Task: estimate the hybrid DFT (HSE06) result for a defect pair of Hf-site Nb and a N interstitial defect in monoclinic hafnium(IV) oxide (P21/c, No. 14) (ground-state configuration in each charge state) (remark: the pair may not be bound; not checked against measurements).
Answer: defect relaxation volume in charge state +3 at EF = E_VBM 1.7 Å³ and relaxation volume of the defect with charge +3, electron chemical potential at the CBM 1.9 Å³

Q: What does DFT (r2SCAN) give for a defect pair of Hf-site Ta and an O-site vacancy in HfZrO4 (hafnium zirconate) (Pc, No. 7) (ordered alloy, ground-state structure in each charge state) (remark: not checked against measurements)?
A: The defect relaxation volume in charge state +3 at EF = E_VBM is -0.1 Å³, the relaxation volume of the defect with charge +3, electron chemical potential at the CBM is 6.1 Å³, the rate of change of the formation energy with equibiaxial tensile strain in (001), charge +3, Fermi level at the top of the valence band is -85 meV/% and the first derivative of the defect formation energy with respect to tensile strain, [100] uniaxial stress, q = +3, Fermi level pinned at the top of the valence band is -74 meV/%.

Task: estimate the DFT (r2SCAN) result for O-site Te in alpha-aluminum(III) oxide (ground-state configuration in each charge state) (remark: not checked against measurements).
Answer: relaxation volume in charge state 0 28.7 Å³, dE_f/dε for biaxial strain in the (001) plane, tension positive, q = 0 -731 meV/%, lowest slope of formation energy vs. tensile strain among defect orientations, uniaxial stress along [100], charge 0 -280 meV/% and strain derivative of the defect formation energy for uniaxial stress along [100] (tensile strain positive), charge state 0, maximum over defect orientations -247 meV/%

Q: What does DFT (r2SCAN) give for a defect pair of Zr-site La and Zr-site Y in baddeleyite (zirconium(IV) oxide) (ground-state configuration in each charge state) (remark: not checked against measurements)?
A: The relaxation volume in charge state 0 is 18.6 Å³, the dE_f/dε for biaxial strain in the (001) plane, tension positive, q = 0 is -307 meV/% and the dE_f/dε (uniaxial stress ∥ [100], tensile ε > 0, q = 0) is -62 meV/%.

Q: What does DFT-PBEsol give for a defect pair of O-site Cl and an O-site vacancy in alpha-beryllium monoxide (minimum-energy geometry along the jump path) (remark: the pair may not be bound; a rival form or path lies close; not checked against measurements)?
A: The defect relaxation volume in charge state +3 at EF = E_VBM is 18.5 Å³ and the relaxation volume of the defect with charge +3, electron chemical potential at the CBM is 41.6 Å³.

Q: What does DFT (r2SCAN) give for a defect pair of O-site N and a H interstitial defect in hafnon (hafnium(IV) silicate) (ground-state configuration in each charge state) (remark: not checked against measurements)?
A: The relaxation volume in charge state 0 is 3.1 Å³, the dE_f/dε for biaxial strain in the (001) plane, tension positive, q = 0 is -65 meV/%, the lowest slope of formation energy vs. tensile strain among defect orientations, uniaxial stress along [100], charge 0 is -51 meV/% and the strain derivative of the defect formation energy for uniaxial stress along [100] (tensile strain positive), charge state 0, maximum over defect orientations is -11 meV/%.

Q: What does DD-r2SCAN give for a defect pair of substitutional S and a Ni interstitial defect in diamond cubic elemental silicon (Fd-3m, No. 227) (ground-state configuration in each charge state)?
A: The relaxation volume in charge state 0 is 3.1 Å³, the lower bound over defect orientations of the formation energy change per unit tensile biaxial strain in the (001) plane, defect charge 0 is -131 meV/%, the upper bound over defect orientations of the formation energy change per unit tensile biaxial strain in the (001) plane, defect charge 0 is 29 meV/%, the lowest slope of formation energy vs. tensile strain among defect orientations, uniaxial stress along [110], charge 0 is -161 meV/% and the strain derivative of the defect formation energy for uniaxial stress along [110] (tensile strain positive), charge state 0, maximum over defect orientations is 38 meV/%.

Task: estimate the hybrid DFT (HSE06) result for a defect pair of a C-on-Si antisite and a C-on-Si antisite in 4H-carborundum (P63mc, No. 186) (ground-state configuration in each charge state) (remark: not checked against measurements).
Answer: defect relaxation volume in charge state +2 at EF = E_VBM -15.2 Å³, relaxation volume of the defect with charge +2, electron chemical potential at the CBM -14.4 Å³, rate of change of the formation energy with equibiaxial tensile strain in (001), charge +2, Fermi level at the top of the valence band 297 meV/%, rate of change of the formation energy with uniaxial-stress tensile strain along [100], q = +2, Fermi energy at the valence band edge, lowest value over orientations 20 meV/% and maximum strain derivative of the defect formation energy over orientations, uniaxial tension along [100], charge state +2, Fermi level at the VBM 195 meV/%

Task: estimate the DFT (r2SCAN) result for Fe on Ga's site next to Ge on Ga's site in wurtzite GaN (P63mc) (in its lowest form at each charge) (remark: not checked against measurements).
Answer: relaxation volume in charge state 0 1.8 Å³, dE_f/dε for biaxial strain in the (001) plane, tension positive, q = 0 -38 meV/%, lowest slope of formation energy vs. tensile strain among defect orientations, uniaxial stress along [100], charge 0 -25 meV/% and strain derivative of the defect formation energy for uniaxial stress along [100] (tensile strain positive), charge state 0, maximum over defect orientations -2 meV/%

Q: What does DFT (r2SCAN) give for a Si interstitial defect in C-type yttrium sesquioxide (minimum-energy geometry along the jump path) (remark: a rival form or path lies close; not checked against measurements)?
A: The relaxation volume in charge state 0 is 16.3 Å³.

Q: What does DFT (r2SCAN) give for Hf on Ga's site next to N on O's site in beta-Ga2O3 (C2/m) (in its lowest form at each charge) (remark: not checked against measurements)?
A: The relaxation volume in charge state 0 is 10.4 Å³, the dE_f/dε for biaxial strain in the (001) plane, tension positive, q = 0 is -173 meV/% and the dE_f/dε (uniaxial stress ∥ [100], tensile ε > 0, q = 0) is -41 meV/%.

Q: What does DFT (r2SCAN) give for Br bound to the Ti vacancy in Ti5Si3 (pentatitanium trisilicide) (P63/mcm, No. 193) (minimum-energy V_Ti site, local environment of Br: 5 Ti, 3 Si) (remark: rough, from a coarse k-mesh)?
A: The relaxation volume is 12.0 Å³.